{"compound": "lutetium carbide Lu₃C₂", "space_group": "P-3m1", "system": "on the lattice of Y3C2", "method": "MS-B86bl", "mean density of states in a window of roughly ±0.2 eV centred on EF [states/eV per atom]": 0.324}
{"compound": "NbNi3", "space_group": "Pm-3m", "method": "AM05", "mean density of states in a window of roughly ±0.2 eV centred on EF [states/eV per atom]": 1.978, "average vF [10⁵ m/s]": 1.552, "spin polarization near the Fermi level [%]": 10.13, "largest on-site spin moment [μ_B]": 0.118}
{"compound": "Cu₂O (dicopper oxide)", "space_group": "Fm-3m", "method": "r²SCAN+rVV10", "mean density of states in a window of roughly ±0.2 eV centred on EF [states/eV per atom]": 1.328, "average vF [10⁵ m/s]": 1.096}
{"compound": "Hf-Pd-Ag-Sn compound HfPdAgSn", "space_group": "F-43m", "method": "HSE", "mean density of states in a window of roughly ±0.2 eV centred on EF [states/eV per atom]": 0.300, "average vF [10⁵ m/s]": 8.096, "G_Hill [GPa]": 21.76, "Young's modulus (Voigt–Reuss–Hill average) [GPa]": 61.96, "elastic tensor component C11 [GPa]": 137.8, "elastic tensor component C12 [GPa]": 134.2}
{"compound": "tin indium nitride Sn₂InN", "space_group": "R-3m", "method": "HSE", "mean density of states in a window of roughly ±0.2 eV centred on EF [states/eV per atom]": 0.302, "average vF [10⁵ m/s]": 11.09}
{"compound": "Ta-Rh-Ni compound TaRhNi₂", "space_group": "P4/mmm", "method": "r²SCAN", "mean density of states in a window of roughly ±0.2 eV centred on EF [states/eV per atom]": 0.284, "average vF [10⁵ m/s]": 2.897, "G_Hill [GPa]": 122.3, "Young's modulus (Voigt–Reuss–Hill average) [GPa]": 316.1, "elastic tensor component C11 [GPa]": 382.3, "elastic tensor component C12 [GPa]": 215.8}
{"compound": "Sr-Ir-Zn compound SrIrZn", "space_group": "P-6m2", "method": "AM05", "mean density of states in a window of roughly ±0.2 eV centred on EF [states/eV per atom]": 0.358, "average vF [10⁵ m/s]": 6.322}
{"compound": "gold zinc germanide AuZn₂Ge", "space_group": "P6₃/mmc", "method": "LDA", "mean density of states in a window of roughly ±0.2 eV centred on EF [states/eV per atom]": 0.370}